{"compound": "interstitial W in PSG, P/Si = 0.125", "system": "midgap Fermi level", "method": "DD-PBE0 on r2SCAN geometries", "remark": "not checked against measurements; the glass is a bond-switching model; no lower charge was tried", "energetically favored charge state [e]": 0.00}
{"compound": "additional rhodium atom in the amorphous TiSi2O6 matrix", "system": "midgap Fermi level", "method": "PBEsol on r2SCAN geometries", "remark": "not checked against measurements; a learned potential made the glass; this method may prefer other sites", "energetically favored charge state [e]": 1}
{"compound": "additional magnesium atom in the amorphous SnO2 matrix", "system": "midgap Fermi level", "method": "r2SCAN meta-GGA", "remark": "not checked against measurements; a learned potential made the glass", "energetically favored charge state [e]": 2}
{"compound": "SiC", "space_group": "P6_3mc", "system": "As substituting for Si at the 90° Si-core basal Shockley partial, 4H polytype, Burgers vector 1/3⟨1-100⟩, line along ⟨11-20⟩, glide plane (0001), core structure: glide set, with the double-period reconstruction, one defect per 12.3 Å of line", "method": "HSE06 on r2SCAN geometries", "remark": "not checked against measurements", "lowest-formation-energy charge state in the dislocation core, E_F at midgap [e]": 1, "ground-state charge of the defect in bulk material away from the dislocation, E_F at the middle of the band gap [e]": 1, "(+1/0) transition level above the bulk valence band maximum for the defect at the dislocation core [eV]": 2.70}
{"compound": "additional rhodium atom in the amorphous Ta2O5 matrix", "system": "midgap Fermi level", "method": "PBEsol on r2SCAN geometries", "remark": "not checked against measurements; a learned potential made the glass", "energetically favored charge state [e]": 3}
{"compound": "isolated Ni atom dissolved in a-SiOC (9% C, no H)", "system": "midgap Fermi level", "method": "DD-PBE0 on r2SCAN geometries", "remark": "not checked against measurements; the glass is a bond-switching model", "energetically favored charge state [e]": 1}
{"compound": "CdTe", "space_group": "F-43m", "system": "Al on Cd's site at the Te core of the Frank partial of interstitial type, (111) stacking fault bounded by a 1/3⟨111⟩ partial running along ⟨110⟩, minimum-energy core found, linear defect density 1 per 18.5 Å", "method": "HSE06 on r2SCAN geometries", "remark": "not checked against measurements", "lowest-formation-energy charge state in the dislocation core, E_F at midgap [e]": 1, "ground-state charge of the defect in bulk material away from the dislocation, E_F at the middle of the band gap [e]": 1}
{"compound": "additional gallium atom in the amorphous HfO2 matrix", "system": "midgap Fermi level", "method": "PBEsol on r2SCAN geometries", "remark": "not checked against measurements; a learned potential made the glass", "energetically favored charge state [e]": 3}